First-principles data

Q: What does DD-r2SCAN give for a missing carbon atom in 3C-SiC (net spin moment: 0 μB for charge +2, 1 μB for charge +1) (remark: such barriers missed their lab check, and real ones can be far lower)?
A: The Marcus capture barrier (electron capture at charge +2) is 0.01 eV, the classical capture barrier from the configuration-coordinate curves (hole capture at charge +1) is 0.65 eV and the Marcus capture barrier (hole capture at charge +1) is 0.69 eV.

Q: What does rev-vdW-DF2 give for the band of the bend of OH bonded to Hf and Zr (mixed with the bend of OH bonded to Zr; the 3rd highest in wavenumber of 3 such; one mode per cell) at the reacting site after the step O-HfCl3* + H2O → O-HfCl2(OH)* + HCl (earlier: HfCl4 binds at O-H and loses Cl as HCl) on hydroxyl-covered monoclinic ZrO2(-111) with 4.5 bridged OH groups per nm² (in-plane cell area of 1.3 nm²) (remark: such values missed their lab check in r2SCAN+rVV10; the product may have lower forms)?
A: The harmonic wavenumber is 633 cm-1.

Task: estimate the rev-vdW-DF2 result for the band of the antisymmetric Si-O stretch of O bonded to two Si (the lower in wavenumber of 2 such; one mode per cell) at the reacting site after the step O-H* + O-SiMe2(NMe2)* → (O)2SiMe2* + HNMe2 (earlier: SiMe2(NMe2)2 binds at O-H and loses NMe2 as HNMe2) on amorphous SiO2 with 4.1 OH/nm² (in-plane cell area of 1.5 nm²) (remark: not checked against measurements; one small patch, and a learned potential made the glass; the product may have lower forms).
Answer: infrared intensity (per cell, field normal to the surface) 4.6 km/mol

Task: estimate the PBEsol on rescaled r2SCAN geometries result for a free-standing (111) slab, 3.03 nm thick, of OsAl intermetallic (Pm-3m) (thickness 35 atomic layers, two Al-terminated surfaces, T = 300 K, I ∥ [10-1]) (remark: not checked against measurements).
Answer: ballistic conductance per width 34.7 G₀/nm, ballistic conductance per cross-sectional area 0.888 ×10¹⁵ S/m², ratio to the bulk's ballistic conductance per area 0.648 and ratio to the bulk's conductivity (at the same constant relaxation time) 0.398

Task: estimate the optB88-vdW on rev-vdW-DF2 geometries result for an ordered monolayer of the phosphonic acid C4H11O3P (R-PO(OH)2 → RPO3H* + H*, R = butyl, H* on a surface anion) on bare (100)-oriented MgO surface (grafting density 3.25 molecules/nm², 2 per simulation cell) (remark: this kind of calculation missed its lab check; such changes were mostly too negative).
Answer: change in work function on coating (the step in the vacuum level, with no band bending) 1.00 eV

Task: estimate the r2SCAN+rVV10 result for the band of the C-C stretch of CH bonded to two C and Rh (mixed with the bend of CH bonded to two C and Rh; the higher in wavenumber of 2 such; 2 modes per cell) at the reacting site before the step C5H5* + H* → CpH (earlier: CpH dissociates at a bond to H) on Rh(111) (clean) (in-plane cell area of 1.0 nm²) (remark: not checked against measurements).
Answer: infrared intensity (per cell, field normal to the surface) 0.0 km/mol

Task: estimate the DD-PBE0 on HSE06 geometries result for Zn on Al's site next to interstitial H in wurtzite AlN (P63mc) (charge -1, spin 1/2, about Cs symmetry) (remark: this charge is never the stable one).
Answer: net spin on all the Al atoms 0.08 electrons, net spin on all the H atoms 0.54 electrons, net spin on all the N atoms 0.39 electrons and net spin on all the Zn atoms 0.00 electrons

Task: estimate the RPBE result for diffusion of the interstitial O along the coincidence interface of RhAl(110) with O-terminated α-quartz SiO2(0001) (coincidence-site match of 10:6 surface cells, θ = 0°, SiO2 strain 0.9%, -1.1%) (remark: the same calculation in r2SCAN missed its lab check; an idealized interface; metastable, as the host can rebuild around the defect; some host atoms leave their sites in the lowest form).
Answer: migration barrier (along [001]) 1.31 eV, migration barrier (along [1-10]) 1.18 eV, migration barrier in the easiest direction minus the bulk's 0.80 eV and migration barrier in the easiest direction minus the bulk's, plus the segregation energy -1.52 eV

Q: What does RPBE ΔSCF on r2SCAN+rVV10 geometries give for a C atom (in CF; bonded to F, and to 4 W of the surface) of reacted CF3 (split into CF (on W) and 2 × F (on W)) on W(110) (clean surface) (at a coverage of 0.88/nm²) (remark: its lab check passed, but had no case like this; other products may be lower)?
A: The core-level C 1s binding energy (from the Fermi level, calibrated to one measured line) is 284.59 eV.

Task: estimate the rev-vdW-DF2 result for the band of the O-H stretch of hydrogen-bonded OH bonded to two Zn (the higher in wavenumber of 2 such; one mode per cell) at the reacting site after the step O-MoO2Cl* + H2O → O-MoO2(OH)* + HCl (earlier: MoO2Cl2 binds at O-H and loses Cl as HCl) on amorphous InGaZnO4 with 6.9 OH/nm² (in-plane cell area of 1.2 nm²) (remark: not checked against measurements; one small patch, and a learned potential made the glass; the product may have lower forms).
Answer: infrared intensity (per cell, field normal to the surface) 24 km/mol

Task: estimate the harmonic transition-state theory on rev-vdW-DF2 result for the reaction TiCpCl2* → TiCpCl* + Cl* on Si/Ti-terminated Ti5Si3(0001) (remark: this method missed its lab check on barriers; the program warned about an electronic state).
Answer: log10 of the backward rate constant in s⁻¹ (300 °C, per site at unit coverages) 4.5

Task: estimate the collision-limit rate theory on ωB97M-V//ωB97X-D3(BJ) result for the protolytic ligand substitution of ScBr3(g) with CH3CH(CH3)OH(g) that produces Sc(CH3CH(CH3)O)Br2(g) and releases HBr(g) (remark: this method missed its lab check on rates; no saddle was found, and the real rate may be far lower; the pair may be trapped as a complex).
Answer: log10 of an upper bound on the rate constant in cm³ molecule⁻¹ s⁻¹ (100 °C, high-pressure limit) -10.5, log10 of an upper bound on the rate constant in cm³ molecule⁻¹ s⁻¹ (200 °C, high-pressure limit) -10.4, log10 of an upper bound on the rate constant in cm³ molecule⁻¹ s⁻¹ (300 °C, high-pressure limit) -10.4 and log10 of an upper bound on the rate constant in cm³ molecule⁻¹ s⁻¹ (400 °C, high-pressure limit) -10.3

Q: What does TASK give for an O interstitial defect near the Al2O3–GaN(0001) interface (2.2 Å into the GaN from interface 1, the Ga face, (0001), of GaN against Al2O3, bonded to 4 Ga at charge +2, bonded to 3 Ga at charge -2) (remark: one site in one model; shallow levels aren't counted; includes a wider rearrangement of the stack; the defect moves or rebonds away from this site; its depth differs with its charge)?
A: The stable charge with the Fermi level at the VBM of GaN is 2 e and the stable charge with the Fermi level at the CBM of GaN is -2 e.

Task: estimate the r2SCAN meta-GGA result for Cl substituting for Si at the coincidence interface of C54 TiSi2(001) with bcc Ta(110) (substituting on the most open Si site, one solute atom per 1.18 nm², matched at 6:15 surface cells, rotated by 10.7°, Ta strained by 1.6% and 0.2%, with a the shortest axis and c the longest) (remark: not checked against measurements; an idealized interface, with no sites tried inside the Ta).
Answer: segregation energy from a substitutional site in bulk TiSi2 (negative if bound) -0.79 eV

Q: What does PBEsol (partly with r2SCAN force constants) + T-matrix and Boltzmann transport give for bromine incorporated on the oxygen sublattice in B4 ZnO (charge state +1, free-carrier scattering neglected, defect concentration 1 × 10²⁰ cm⁻³) (remark: the same calculation in r2SCAN missed its lab check on dopants that give free carriers; the defect's scattering is probably a little low)?
A: The lattice thermal conductivity at 300 K (perpendicular to c) is 27.8 W/(m K) and the lattice thermal conductivity at 300 K (along c) is 31.7 W/(m K).

Q: What does r2SCAN meta-GGA give for an O atom (bonded to 2 Ga and 1 Zn; to 2 Ga without the defect; 3.18 Å from the defect) at an O vacancy (charge 0; the missing O was bonded to 2 In, 1 Ga and 1 Zn; nearest metals In at 1.9 Å, Ga at 2.2 Å, Zn at 2.4 Å, In at 2.8 Å and Ga at 3.5 Å) in amorphous multicomponent oxide with In, Ga and Zn cations in a mole ratio of 2:3:1 (remark: such values missed their lab check; a learned potential made the glass)?
A: The quadrupole coupling C_Q of ¹⁷O is -5.25 MHz and the field-gradient asymmetry η is 0.57.